We ran r²SCAN on Ca$_6$AgAu$_3$ intermetallic (space group P2$_1$/m) and found that its Ag 4d electron count per atom (filled states) is 9.9, its silver 4d band centre (filled states only, Fermi level at zero) is -5.16 eV, its Au 5d electron count per atom (filled states) is 9.9 and its gold 5d band centre (filled states only, Fermi level at zero) is -4.84 eV. When Ba$_2$CuZnSn$_2$ intermetallic (space group P-6m2) is calculated with r²SCAN, the Sn 5s electron count per atom (filled states) is 1.7, the tin 5s band centre (filled states only, Fermi level at zero) is -6.86 eV, the Sn 5p electron count per atom (filled states) is 4.0 and the tin 5p band centre (filled states only, Fermi level at zero) is -1.41 eV. When Ba$_2$Pt$_2$Ag intermetallic (space group Immm) is calculated with r²SCAN, the Ba 5p electron count per atom (filled states) is 6.0, the barium 5p band centre (filled states only, Fermi level at zero) is -13.97 eV, the Pt 5d electron count per atom (filled states) is 9.4, the platinum 5d band centre (filled states only, Fermi level at zero) is -2.72 eV, the Ag 4d electron count per atom (filled states) is 9.9 and the silver 4d band centre (filled states only, Fermi level at zero) is -5.02 eV. We ran r²SCAN on Ag2SnBi (space group P4/mmm) and found that its Bi 6s electron count per atom (filled states) is 1.9, its bismuth 6s band centre (filled states only, Fermi level at zero) is -11.07 eV, its Bi 6p electron count per atom (filled states) is 3.4 and its bismuth 6p band centre (filled states only, Fermi level at zero) is -3.17 eV. We ran r²SCAN on La$_2$Mn$_2$C$_2$N (space group C2/m) and found that its La 5d electron count per atom (filled states) is 1.9, its lanthanum 5d band centre (filled states only, Fermi level at zero) is -3.05 eV, its La 4f electron count per atom (filled states) is 0.2, its lanthanum 4f band centre (filled states only, Fermi level at zero) is -2.14 eV, its Mn 3d electron count per atom (filled states) is 5.5 and its manganese 3d band centre (filled states only, Fermi level at zero) is -2.92 eV. When VFe$_6$Ge (vanadium iron germanide) (space group P4/mmm) is calculated with r²SCAN, the Ge 4p electron count per atom (filled states) is 3.4 and the germanium 4p band centre (filled states only, Fermi level at zero) is -4.61 eV. We ran r²SCAN on YPt$_2$Al$_5$ intermetallic (space group Immm) and found that its Y 4d electron count per atom (filled states) is 1.9, its yttrium 4d band centre (filled states only, Fermi level at zero) is -2.65 eV, its Pt 5d electron count per atom (filled states) is 9.0, its platinum 5d band centre (filled states only, Fermi level at zero) is -4.65 eV, its Al 3p electron count per atom (filled states) is 2.2 and its aluminum 3p band centre (filled states only, Fermi level at zero) is -4.03 eV. When Sr$_2$RhF$_8$ (strontium rhodium fluoride) (space group C2/m) is calculated with r²SCAN, the Rh 4d electron count per atom (filled states) is 6.6, the centre of gravity of the occupied Rh 4d states with respect to the top of the valence band is -3.36 eV, the F 2p electron count per atom (filled states) is 5.6 and the centre of gravity of the occupied F 2p states with respect to the top of the valence band is -3.20 eV. We ran r2SCAN+rVV10 on Co$_2$SnTa$_4$Se$_{12}$ (cobalt tin tantalum selenide) (space group C2/m) and found that its Se 4p electron count per atom (filled states) is 4.3 and its selenium 4p band centre (filled states only, Fermi level at zero) is -3.31 eV. When InTa$_3$Se$_6$ (indium tantalum selenide) (space group P6$_3$/mcm) is calculated with r2SCAN+rVV10, the In 5s electron count per atom (filled states) is 1.8, the indium 5s band centre (filled states only, Fermi level at zero) is -3.35 eV, the In 5p electron count per atom (filled states) is 1.1, the Ta 5d electron count per atom (filled states) is 4.0, the tantalum 5d band centre (filled states only, Fermi level at zero) is -2.76 eV and the Se 4p electron count per atom (filled states) is 4.4. We ran r2SCAN+rVV10 on CsLiZrBr$_6$ (cesium lithium zirconium bromide) (space group P-31c) and found that its Cs 5p electron count per atom (filled states) is 6.0, its centre of gravity of the occupied Cs 5p states with respect to the top of the valence band is -6.52 eV, its Zr 4d electron count per atom (filled states) is 2.5, its Br 4p electron count per atom (filled states) is 5.5 and its centre of gravity of the occupied Br 4p states with respect to the top of the valence band is -1.20 eV. When Li$_3$PaPu$_2$S$_6$ (lithium protactinium plutonium sulfide) (space group C2/m) is calculated with r²SCAN, the S 3p electron count per atom (filled states) is 4.7 and the sulfur 3p band centre (filled states only, Fermi level at zero) is -4.04 eV. We ran r²SCAN on La$_5$PdIn$_4$ intermetallic (space group P4/mmm) and found that its In 5s electron count per atom (filled states) is 1.2, its indium 5s band centre (filled states only, Fermi level at zero) is -5.28 eV, its In 5p electron count per atom (filled states) is 2.0 and its indium 5p band centre (filled states only, Fermi level at zero) is -1.41 eV. We ran r²SCAN on Na3UNp2N6 (space group C2/m) and found that its Np 5f electron count per atom (filled states) is 3.8, its centre of gravity of the occupied Np 5f states with respect to the top of the valence band is -1.36 eV, its N 2p electron count per atom (filled states) is 3.8 and its centre of gravity of the occupied N 2p states with respect to the top of the valence band is -3.02 eV. When Nb$_2$CoIr$_5$ intermetallic (space group Amm2) is calculated with r²SCAN, the Nb 4d electron count per atom (filled states) is 4.2, the niobium 4d band centre (filled states only, Fermi level at zero) is -3.31 eV, the Co 3d electron count per atom (filled states) is 7.7, the cobalt 3d band centre (filled states only, Fermi level at zero) is -2.30 eV, the Ir 5d electron count per atom (filled states) is 7.9 and the iridium 5d band centre (filled states only, Fermi level at zero) is -3.54 eV. When La$_2$Ru$_{12}$Si$_7$ (lanthanum ruthenium silicide) (space group P-6) is calculated with r²SCAN, the La 5d electron count per atom (filled states) is 2.2, the lanthanum 5d band centre (filled states only, Fermi level at zero) is -2.60 eV, the La 4f electron count per atom (filled states) is 0.2, the lanthanum 4f band centre (filled states only, Fermi level at zero) is -1.72 eV, the Ru 4d electron count per atom (filled states) is 7.4 and the ruthenium 4d band centre (filled states only, Fermi level at zero) is -2.46 eV. We ran r2SCAN+rVV10 on BaPt(CN)$_4$·4H$_2$O (space group C2/c) and found that its Ba 5p electron count per atom (filled states) is 6.0, its centre of gravity of the occupied Ba 5p states with respect to the top of the valence band is -11.90 eV, its Pt 5d electron count per atom (filled states) is 8.5, its centre of gravity of the occupied Pt 5d states with respect to the top of the valence band is -3.98 eV, its C 2p electron count per atom (filled states) is 2.5 and its centre of gravity of the occupied C 2p states with respect to the top of the valence band is -4.90 eV. When NaCd$_2$Zn$_2$P$_3$ (sodium cadmium zinc phosphide) (space group R-3m) is calculated with r²SCAN, the Cd 4d electron count per atom (filled states) is 10, the centre of gravity of the occupied Cd 4d states with respect to the top of the valence band is -9.01 eV, the Zn 3d electron count per atom (filled states) is 10, the centre of gravity of the occupied Zn 3d states with respect to the top of the valence band is -7.66 eV, the P 3p electron count per atom (filled states) is 4.7 and the centre of gravity of the occupied P 3p states with respect to the top of the valence band is -2.96 eV. When RbTlMoBr$_6$ (rubidium thallium molybdenum bromide) (space group P-31c) is calculated with r2SCAN+U+rVV10, the Rb 4p electron count per atom (filled states) is 6.0, the centre of gravity of the occupied Rb 4p states with respect to the top of the valence band is -10.05 eV, the Tl 6s electron count per atom (filled states) is 1.6, the centre of gravity of the occupied Tl 6s states with respect to the top of the valence band is -4.38 eV, the Tl 6p electron count per atom (filled states) is 1.1 and the Mo 4d electron count per atom (filled states) is 4.6. We ran r2SCAN+rVV10 on C$_6$H$_{14}$ClEuN$_{10}$O$_7$ (space group P-1) and found that its O 2p electron count per atom (filled states) is 4.8, its centre of gravity of the occupied O 2p states with respect to the top of the valence band is -3.72 eV, its N 2p electron count per atom (filled states) is 3.4, its centre of gravity of the occupied N 2p states with respect to the top of the valence band is -4.77 eV, its H 1s electron count per atom (filled states) is 0.5 and its centre of gravity of the occupied H 1s states with respect to the top of the valence band is -6.68 eV. When YZrNi8B2 (space group P6/mmm) is calculated with r²SCAN, the B 2p electron count per atom (filled states) is 2.7 and the boron 2p band centre (filled states only, Fermi level at zero) is -4.82 eV. We ran r²SCAN on Ni$_4$As (nickel arsenide) (space group I4/m) and found that its Ni 3d electron count per atom (filled states) is 8.9, its nickel 3d band centre (filled states only, Fermi level at zero) is -1.94 eV, its As 4s electron count per atom (filled states) is 1.6, its arsenic 4s band centre (filled states only, Fermi level at zero) is -12.95 eV, its As 4p electron count per atom (filled states) is 3.8 and its arsenic 4p band centre (filled states only, Fermi level at zero) is -5.81 eV. We ran r2SCAN+rVV10 on NaTl$_2$SbBr$_6$ (space group P2$_1$/c) and found that its Br 4p electron count per atom (filled states) is 5.4 and its centre of gravity of the occupied Br 4p states with respect to the top of the valence band is -1.84 eV. When Tl$_2$Lu$_3$Cu$_5$S$_8$ (thallium lutetium copper sulfide) (space group Cm) is calculated with r²SCAN, the Tl 6s electron count per atom (filled states) is 1.9, the centre of gravity of the occupied Tl 6s states with respect to the top of the valence band is -4.98 eV, the Tl 6p electron count per atom (filled states) is 1.0, the Lu 5d electron count per atom (filled states) is 2.0, the Lu 4f electron count per atom (filled states) is 14 and the centre of gravity of the occupied Lu 4f states with respect to the top of the valence band is -4.93 eV.